Cu2O(100) with 5.6 bridging OH per nm² (a model of copper's native oxide) versus amorphous SiO2 with 4.1 OH per nm², initial uptake of tetrakis(dimethylamido)titanium with no inhibitor, precursor at 10 Pa by transition-state theory on r2SCAN+rVV10 (no better than guessing on published processes) (remark: this method missed its lab check on sticking probabilities; first steps on ideal surfaces, not a film's selectivity; one patch of a glass that a learned potential made; the slab has a lower form; this approach missed its lab check on selectivity; uptake on SiO2 may be too high) → log10(rate on oxidised Cu / rate on SiO2) at 150 °C 0.0, log10(rate on oxidised Cu / rate on SiO2) at 250 °C 0.0, log10(rate on oxidised Cu / rate on SiO2) at 350 °C 0.1